r2SCAN predicts that Mo₃FeNiN [P2₁3] has a total magnetic moment per atom of 0.47 μB/atom. r2SCAN predicts that Hf₃ZrCo₄ [R3̄m] has a total magnetic moment per atom of 0.48 μB/atom. r2SCAN predicts that Na3Mn2ThSe6 [C2/m] has a total magnetic moment per atom of 0.75 μB/atom. r2SCAN predicts that GdLuS₃ [Cmcm] has a total magnetic moment per atom of 1.40 μB/atom. r2SCAN gives Ni₁₃Pd₂ [P1̄] a total magnetic moment per atom of 0.68 μB/atom. r²SCAN+rVV10 predicts that Rb2EuMgSb2 [P-4m2] has a total magnetic moment per atom of 0.00 μB/atom. r2SCAN predicts that Ni₃Pt₃Sn₂ [Pmmm] has a total magnetic moment per atom of 0.00 μB/atom. r²SCAN+rVV10 gives Y₃Se [P6̄m2] a total magnetic moment per atom of 0.00 μB/atom.